A fluorine-for-oxygen substitution adjacent to a silicon-for-hafnium substitution in monoclinic HfO2 (P21/c) (in its lowest form at each charge) was studied in HSE06 (remark: not checked against measurements), where its relaxation volume in charge state -1 with the Fermi level at the valence band maximum equals 8.4 Å3, its ΔV_rel (q = -1, EF = EC) equals 8.4 Å3, its dΔE_f/dε for (001) in-plane biaxial strain (positive in tension), q = -1, εF = 0 at the VBM equals -108 meV/% and its dE_f/dε (uniaxial stress ∥ [100], tensile ε > 0, q = -1, EF = E_VBM) equals -109 meV/%.
Within r²SCAN on HSE06 geometries, a fluorine-for-oxygen substitution adjacent to a hydrogen interstitial in HfZrO4 (Pc) (polar orthorhombic phase, Hf and Zr in alternate (001) planes, charge +1, spin 1/2, on the O site with 1 Hf and 2 Zr at a mean 2.11 Å, about C1 symmetry, nucleus: Zr with 7 O at 2.07 to 2.21 Å, 3.34 Å from the atom with the most spin) (remark: hardly checked against measurements for such a metal; this charge is never the stable one; much of the isotropic part may be the PAW potential's error; the isotropic part is numerically unsure by about 3 MHz; the orbital term is left out, and may be large; the isotropic part lacks core polarization; in a test radical the isotropic part was over 25% off the all-electron value) is found to have an isotropic hyperfine parameter a for zirconium-91 of 17.9 MHz.
An O atom (bonded to 1 In and 3 Zn; 2.61 Å from the defect) at an O vacancy holding two H (charge +2; as one H on metal and a hydroxyl; the missing O was bonded to 2 In, 1 Ga and 1 Zn; nearest metals Ga at 1.9 Å, Zn at 2.1 Å, In at 2.3 Å, In at 2.5 Å and Zn at 3.3 Å) in amorphous InGaZnO4 (cooled at 3 K/ps) was studied in HSE06 on r²SCAN geometries (remark: such values missed their lab check; a learned potential made the glass), where its oxygen-17 quadrupolar coupling C_Q equals -2.21 MHz.
a rutile cell of 8 TiO2 formula units with 2 Ti replaced with Al and 1 O atom removed (lowest arrangement found, (101) film strained 50% of the way to the lattice of RuO2, space group P1) was studied in r²SCAN+rVV10 (remark: not checked against measurements), where its strain energy relative to the unstrained cell equals 0.7 meV per formula unit, its mean of the two in-plane principal stresses (tension taken as positive) equals -0.7 GPa, its in-plane strain imposed via the basal lattice parameter (positive = tensile) equals -0.75 % and its in-plane strain ε∥ applied via c (> 0 for tension) equals 2.58 %.
The reaction [C5H7O2]* + MoO2Cl2 → Cl* + [C5H7O2]MoO2Cl* at a full inhibitor layer of acetylacetone (enol) (bound by Hacac + OH* → C5H7O2* + H2O; 0.7 per nm²) on methylated a-SiO2 (SiOCH model) with 2.8 Si-CH3 and 1.4 OH per nm² (1.45 nm² cell, gas at 10 Pa) was studied in transition-state theory on r²SCAN+rVV10 (remark: not checked against measurements; from a constrained structure, not a true saddle; one patch of a glass that a learned potential made; the slab may have a lower form; with estimated vibrations), where its log10 of the pre-exponential factor for the reaction from the adsorbed state in s⁻¹ at 400 °C equals 12.4 and its log10 of the surface reaction rate constant relative to the adsorbed state, k in s⁻¹, T = 400 °C equals -3.0.
Within CCSD(T)//PBE0-D3(BJ), the gas-phase reaction SiI3OCH(CH2N(CH3)2)(CH3) → SiIOCH(CH2N(CH3)2)(CH3) + I2 (remark: not checked against measurements) is found to have an enthalpy change for the reaction at 298 K of 216.3 kJ mol⁻¹.
Within LAK on r²SCAN geometries, an O atom (bonded to 4 In; 3.70 Å from the defect) at an O vacancy (charge 0; the missing O was bonded to 4 In; nearest metals In at 2.0 Å, In at 2.0 Å, In at 2.4 Å, In at 2.7 Å and In at 4.0 Å) in In2O3 in the amorphous state (remark: such values missed their lab check; a learned potential made the glass; it may ionize in a larger cell) is found to have an oxygen-17 quadrupolar coupling C_Q of -1.64 MHz.
Within scalar-relativistic r²SCAN, an isolated neutral Ti–Ru atom pair (lowest electronic state found) is found to have a HOMO eigenvalue at an interatomic distance of 1.2 Å of -3.66 eV, a HOMO eigenvalue at an interatomic distance of 1.3 Å of -3.71 eV, a HOMO eigenvalue at an interatomic distance of 1.4 Å of -3.84 eV, a HOMO eigenvalue at an interatomic distance of 1.5 Å of -4.00 eV and a HOMO eigenvalue at an interatomic distance of 1.6 Å of -4.15 eV.